{"compound": "C substituting for O, with H added, near the a-HfO₂/a-InGaZnO₄ interface", "system": "0.9 Å into the amorphous InGaZnO4 from interface 1", "method": "HSE06 hybrid DFT", "remark": "one site in one model; includes a wider rearrangement of the stack; an unsure charge correction; not checked against measurements", "binding energy (positive if bound) relative to interstitial H 5.8 Å into the amorphous InGaZnO4 (Fermi level at the CBM of amorphous InGaZnO4) [eV]": -0.87}